Computed values

Q: What does optB88-vdW give for CaZn intermetallic (Pm-3m, #221)?
A: The formation energy is -0.27 eV/atom.

Task: estimate the r2SCAN result for Rb2NaTa3S9 (P-3m1).
Answer: formation energy -1.13 eV/atom

Q: What does PET-OMAD-S (machine-learned potential) give for ordered TaSi0.5Ge1.5 (C2, #5)?
A: The formation energy is -0.36 eV/atom.

Q: What does r2SCAN give for the zirconium iridium silicide ZrIr2Si2 (I4/mmm, #139)?
A: The formation energy is -1.01 eV/atom.

Q: What does AM05 give for TiNi2 intermetallic (Immm, #71) (remark: doubtful: it relaxed to a cell whose proportions differ from the given one's by over 8%)?
A: The formation energy is -0.41 eV/atom.

Q: What does r²SCAN+SOC give for In4AlNSb4 (R3m, #160) (remark: doubtful: it includes the strain energy of another functional's geometry)?
A: The formation energy is 0.09 eV/atom.

Q: What does r2SCAN give for LaY3Zn3Ga intermetallic (R-3m, #166) (R-3m-ordered, unlike-pair fraction 25%)?
A: The formation energy is -0.45 eV/atom.

Q: What does PBEsol+D3 give for AgCuHgGeTe4 (I-4) (remark: doubtful: it includes the strain energy of another functional's geometry)?
A: The formation energy is 0.06 eV/atom.

Q: What does r²SCAN+D3(BJ) give for ScMo2AlIn3 intermetallic (Cmmm, #65) (Cmmm-ordered, unlike-pair fraction 25%) (remark: doubtful: it includes the strain energy of another functional's geometry)?
A: The formation energy is -0.10 eV/atom.

Task: estimate the r2SCAN result for SrPb3Po4 (Pm-3m, #221).
Answer: formation energy -0.70 eV/atom

Q: What does r²SCAN+D3(BJ) give for the gallium aluminum sulfide GaAlS3 (Cmc2_1, #36)?
A: The formation energy is -1.10 eV/atom.

Q: What does PBEsol give for the cobalt germanide Co3Ge (Cmcm, #63) (FM spin arrangement)?
A: The formation energy is -0.17 eV/atom.

Task: estimate the r2SCAN result for Au2CuSn intermetallic (Fm-3m, #225).
Answer: formation energy 0.05 eV/atom

Task: estimate the PET-MAD-S 1.6 (machine-learned potential) result for ZrTiIr intermetallic (Imma, #74).
Answer: formation energy -0.76 eV/atom

Q: What does r2SCAN give for Heusler NbCo2Al (Fm-3m)?
A: The formation energy is -0.49 eV/atom.

Task: estimate the r²SCAN-L result for SnMoSSe3 (Pm, #6) (remark: doubtful: it includes the strain energy of another functional's geometry).
Answer: formation energy -0.41 eV/atom